Simulation summary

Within r²SCAN, Cu₆AlSn in P-6m2 (on the lattice of Cu6InSn) is found to have a density of states within about 0.2 eV of the Fermi level of 0.314 states/eV per atom.
FeMg₆Ge₂ in P-62m (-4.5% biaxial strain in the (11-20) plane, other dimensions held) was studied in HSE, where its magnetic moment equals 0.29 μB/atom.
Within WC, AgSnSb in P3m1 (+1% biaxial strain in the (0001) plane, other dimensions held) is found to have a density of states within about 0.2 eV of the Fermi level of 0.473 states/eV per atom and a mean Fermi velocity of 8.307 10⁵ m/s.
Y₂Sc₂BiSe₃ in Cmmm was studied in HSE, where its density of states within about 0.2 eV of the Fermi level equals 0.415 states/eV per atom, its shear modulus (Hill average) equals 41.00 GPa, its Young's modulus (Hill average) equals 104.8 GPa, its Poisson's ratio (Hill average) equals 0.278, its longitudinal speed of sound in a polycrystal equals 4.620 km/s and its transverse speed of sound in a polycrystal equals 2.564 km/s.
KNaBeGeCl₆ in R3 (+1% biaxial strain in the (0001) plane) was studied in PET-OMat-S+D3(BJ) (machine-learned potential), where its volume equals 27.5 Å³/atom.
BSc₃N₄ in Imm2 was studied in r²SCAN, where its hole mass (harmonic mean over directions) equals 0.763 m_e.
Pu₂Rh₂In in P4/mbm (+3% shear strain between [110] and [001]) was studied in PBEsol+D3(BJ), where its magnetic moment equals 1.96 μB/atom.
Within HSE, CdGd₃O in R-3m (-3% uniaxial strain along [0001]) is found to have a magnetic moment of 0.00 μB/atom.